ωB97X-D3(BJ) run on reactant complex of the gas-phase ligand exchange Cu(P(CH3)3)Cp + Al(CH3)3 → Cu(P(CH3)3)(CH3) + Al(CH3)2Cp, multiplicity = 1 finished: interatomic distance R(Cu-C) for the bond cleaved during the reaction = 2.19 Å, Cu–C Mayer BO (bond cleaved in the reaction) = 1.41, interatomic distance R(Al-C) for the bond cleaved during the reaction = 1.98 Å, Al–C Mayer BO (bond cleaved in the reaction) = 1.02, Cu–C distance (bond formed in the reaction) = 3.34 Å, Mayer bond order of the Cu–C bond formed in the reaction = 0.02